With r2SCAN+rVV10, we obtain for a sheet of Mg2SnBr6 (-1.6% biaxial strain in its plane) an electron affinity of 3.27 eV.

With GGA-PBE, we obtain for a sheet of InS an electron affinity of 3.76 eV.

Calculations on a freestanding sheet of Sb₂S₃ (in the Sb₂Se₃ lattice) with LDA yield an electron affinity of 4.91 eV.

Calculations on a sheet of HfSe2 with LDA yield an electron affinity of 5.25 eV.

Calculations on a freestanding sheet of Bi₂SbAsSe₃Te₃ with r2SCAN+SOC (remark: doubtful) yield an electron affinity of 5.14 eV.

Calculations on a sheet of Sc2Sb2SeS2Te3 with GGA-PBE yield an electron affinity of 4.64 eV.

Calculations on a sheet of MoSSe (-1% biaxial strain in its plane) with rSCAN yield an electron affinity of 4.12 eV.

Calculations on a freestanding sheet of ordered W₀.₅Mo₀.₅O₃ (both in-plane lattice constants changed by +2.4%) with HSE06@PBE (remark: doubtful) yield an electron affinity of 6.04 eV.

With HSE06, we obtain for a freestanding sheet of ZnGa₂Se₄ (in the ZnGa₂S₄ lattice) an electron affinity of 2.99 eV.

Calculations on a freestanding sheet of Sb₂Se₂Te with GGA-PBE (remark: doubtful) yield an electron affinity of 4.33 eV.

Calculations on a freestanding sheet of SnTe (-1.5% in-plane uniaxial strain perpendicular to the shortest lattice vector) with HSE06@PBE (remark: doubtful: the k-points may have missed a band edge, or a crossing of bands) yield an electron affinity of 3.24 eV.

With r²SCAN, we obtain for a freestanding sheet of ZrNCl (both in-plane lattice constants changed by -1.2%) an electron affinity of 4.27 eV.

With GGA-PBEsol, we obtain for a freestanding sheet of ordered InGa₀.₅Al₀.₅Se₃ (both in-plane lattice constants changed by +6%) an electron affinity of 4.74 eV.

With HSE06@PBE, we obtain for a sheet of BiAsSTe2 (on the lattice of BiSbSTe2) (remark: doubtful) an electron affinity of 4.49 eV.

With GGA-PBEsol, we obtain for a freestanding sheet of ordered WSe₁.₅Te₀.₅ (remark: doubtful) an electron affinity of 3.84 eV.

Calculations on a freestanding sheet of Sb₂Te₃ (both in-plane lattice constants changed by +3%) with r2SCAN+D3(BJ) yield an electron affinity of 4.59 eV.